| Formula | Case | Functional | Remark | net spin magnetic moment in charge state +1 [μB] | Distance from the C atom to its nearest bonded neighbour, C, charge state +1 [Å] | IAO atomic charge of C for the defect in charge state +1 [e] | Maximum Hirshfeld spin moment on a single atom (C), charge state +1 [μB] |
|---|---|---|---|---|---|---|---|
| interstitial C near the interface between nitrided SiO2 and the polar faces of 4H-SiC | 5.9 Å into the 4H-SiC from interface 1, the Si face, (0001), of 4H-SiC against nitrided SiO2, bonded to 1 C + 2 Si at charge +2, bonded to 1 C + 3 Si at charge -2 | HSE06 | one site in one model | 1 | 1.309 | -0.43 | 0.31 |